compound  case  theory  remark  A_iso(⁸⁹Y) [MHz]  anisotropic ⁸⁹Y hyperfine parameter b (A∥ = a + 2b) [MHz]
bixbyite yttrium oxide  Hf replacing Y (Hf(Y)), charge 0, spin 1/2, on the Y site with 6 O at a mean 2.28 Å, about C1 symmetry, nucleus: Y with 6 O at 2.24 to 2.38 Å, 3.82 Å from the atom with the most spin  HSE  hardly checked against measurements for such a metal; the orbital term is left out, and may be large; the isotropic part lacks core polarization  -31.0  -3.29